DFT results

PBEsol predicts that trigonal SrCa2O3 (P-3m1, No. 164) has an elastic Debye temperature of 561.6 K. LDA predicts that a neutral H interstitial in orthorhombic TiNb2WAl12 (Cmm2, No. 35) (48-atom cell, from the pure elements) (remark: doubtful: it includes the strain energy of another functional's geometry) has a formation energy of 0.21 eV. r2SCAN gives the (100) tetragonal EuZn2Sn2 surface (P4/nmm, No. 129) (4.5 Å film) a work function of 4.05 eV. HSE12s gives a 2D slab of trigonal Sc2CF2 (P-3m1, No. 164) (1 layer) a calculated band gap of 1.94 eV.